Calculated properties

Task: estimate the r²SCAN result for K4Dy3BiSe8 in R-3m.
Answer: density 5.25 g/cm³ and energy above competing phases 1 meV/atom

Task: estimate the r²SCAN+rVV10 result for BeGaAsTe in No. 160.
Answer: density 5.19 g/cm³, energy above competing phases 14 meV/atom and cohesive energy 3.56 eV/atom

Q: What does r²SCAN give for BiInWO₆ in No. 33?
A: The density is 8.44 g/cm³, the energy above competing phases is 17 meV/atom and the cohesive energy is 5.21 eV/atom.

Task: estimate the r²SCAN result for Ca₂AgAuO₄ in No. 64.
Answer: density 6.80 g/cm³ and cohesive energy 4.49 eV/atom

Q: What does r²SCAN give for BeZn₈As₆ in No. 2?
A: The density is 5.54 g/cm³, the energy above competing phases is 27 meV/atom and the cohesive energy is 2.38 eV/atom.

Task: estimate the GGA-PBEsol result for NiPdP₄ in No. 10.
Answer: density 5.46 g/cm³, energy above competing phases 41 meV/atom and states at Fermi level 0.23 per eV per atom

Q: What does r²SCAN give for FeGa in P4/mmm?
A: The density is 8.10 g/cm³, the energy above competing phases is 17 meV/atom, the cohesive energy is 3.85 eV/atom and the states at Fermi level is 0.21 per eV per atom.

Q: What does r²SCAN give for LiCa₃Y₄Ir₁₆ in No. 215?
A: The density is 14.00 g/cm³, the energy above competing phases is 1 meV/atom, the cohesive energy is 6.42 eV/atom and the states at Fermi level is 0.77 per eV per atom.

Q: What does r²SCAN+rVV10 give for W3Si4O8S6 in C2/m?
A: The density is 4.91 g/cm³, the energy above competing phases is 40 meV/atom and the cohesive energy is 6.18 eV/atom.

Task: estimate the r²SCAN result for GaTaO₄ in No. 30.
Answer: density 8.19 g/cm³, energy above competing phases 27 meV/atom and cohesive energy 6.35 eV/atom

Q: What does r²SCAN give for Mg₂ZnF₆ in No. 65?
A: The density is 3.79 g/cm³, the energy above competing phases is 3 meV/atom and the cohesive energy is 4.55 eV/atom.

Q: What does r²SCAN give for BeB2S4 in I-42m?
A: The density is 2.70 g/cm³, the energy above competing phases is 95 meV/atom and the cohesive energy is 4.61 eV/atom.